Calculated properties

Compound  Space group  Theory  Formation energy [eV atom⁻¹]
tetragonal calcium zinc silicide (CaZn6Si2)  P4/mmm  r²SCAN  -0.1